Calculated properties

formula & system & method & remark & O K-edge absorption cross section at the 1st of 5 peaks [Mb] & O K-edge XAS intensity at the top of peak 2 of 5 (as a cross section) [Mb] & σ$_{peak}$ (O K-edge XAS, peak 3 of 5) [Mb] & O K-edge NEXAFS peak height (absolute cross section, 4th of 5 peaks) [Mb] & O K-edge NEXAFS peak height (absolute cross section, 5th of 5 peaks) [Mb] \\
\hline
amorphous InGaZnO4 of low density (4.75 g/cm³) & O atom (neighbours Ga at 1.84 Å (which has 4 O), Zn at 1.94 Å (4 O), In at 2.14 Å (5 O)), defect-free, quenched sample 1, 1 eV broadening, energy scale calibrated to ZnO's measured peak & r2SCAN with a full core hole & not checked against measurements; a learned potential made the glass & 0.98 & 0.85 & 0.65 & 0.43 & 0.53 \\